{"compound": "Fm-3m PtSn2(111) on a R-3m PtTe(0001) substrate", "method": "r²SCAN+rVV10", "work of separation W_sep [J/m^2]": 0.66, "closest atomic contact across the interface [Å]": 2.96, "contact potential difference Φ(film) − Φ(substrate) [eV]": -0.45}
{"compound": "B in place of Si at the interface of Ti(0001) on 4H-SiC(0001)", "system": "3.05×10¹⁴ per cm²", "method": "HSE06", "remark": "the cell has a built-in field; a lone dopant may differ; an idealized interface; the same calculation in r2SCAN failed its lab check on Si and Ge", "electron SBH [eV]": 1.09, "Schottky barrier height for holes [eV]": 2.05}
{"compound": "R-3c gallium fluoride (01-12) with a R-3m bismuth selenide (0001) overlayer", "method": "r²SCAN+rVV10 with HSE06 band edges", "valence band lineup (film measured from the substrate) [eV]": 7.14}
{"compound": "amorphous Ho0.9Ge0.1O1.55/1L tungsten diselenide", "method": "r2SCAN", "remark": "a learned potential made the glass; this method failed its lab check", "density of the insulating layer [g cm⁻³]": 8.134, "electronic dielectric constant of the gate insulator": 3.714}
{"compound": "Fd-3m magnesium orthogermanate (110) with an Amm2 barium titanate (010) overlayer", "method": "r²SCAN+rVV10 with HSE06 band edges", "valence band lineup (film measured from the substrate) [eV]": 0.44, "conduction band lineup (film measured from the substrate) [eV]": -1.29}
{"compound": "film of Ca2In on AlGaN2(0001)", "method": "r2SCAN", "interfacial energy [J/m^2]": 0.38}
{"compound": "Ag(001) on HfO2(001) (baddeleyite structure)", "method": "r²SCAN+rVV10 with HSE06 band edges", "E_c − E_F at the interface [eV]": 1.53}
{"compound": "film of iron on boron arsenide (001)", "method": "r²SCAN with HSE06 band edges", "remark": "this method failed a lab check: a barrier's change between two contacts on one III–V crystal; this method failed a lab check: a barrier's change between two nitrides or other such compounds on Si or Ge", "E_c − E_F at the interface [eV]": 1.13, "E_F − E_v at the interface [eV]": 0.63}
{"compound": "As in place of Si at the interface of MoSi2(001) on Si(110)", "system": "1.59×10¹⁴ per cm²", "method": "HSE06", "remark": "a nearly equal site gives another shift; the contact is strongly strained; an idealized interface; the same calculation in r2SCAN failed its lab check", "ΔE vs. main interface site (Si site, Si interior) [eV]": 0.82, "energy difference ΔE (substitutional site in the 2nd Si atomic plane minus main interfacial site) [eV]": 0.00, "energy on the substitutional site in the first atomic layer of Si relative to the main interface site [eV]": 0.03, "relative energy (Si site in bulk-like MoSi2 vs. main interface site) [eV]": 0.93}
{"compound": "film of TaV2 on germanium(111)", "method": "r²SCAN with HSE06 band edges", "remark": "this method failed its lab check", "E_c − E_F at the interface [eV]": 0.51, "E_F − E_v at the interface [eV]": 0.15}
{"compound": "P63/mmc palladium monotelluride (0001) on a P-1 CaGe2O5(10-1) substrate", "method": "r²SCAN+rVV10", "closest atomic contact across the interface [Å]": 2.12, "interface dipole Δ [eV]": -1.87}
{"compound": "Zn0.0625Mg0.9375S0.6875Se0.3125/Zn0.125Cd0.4375Mg0.4375S heterojunction grown on GaAs(001)", "method": "HSE06 with spin–orbit coupling", "conduction band lineup (second layer measured from the first layer) [eV]": -0.643, "valence band lineup (first layer measured from the second layer) [eV]": -0.107, "computed energy gap of the first layer [eV]": 3.859, "computed energy gap of the second layer [eV]": 3.110}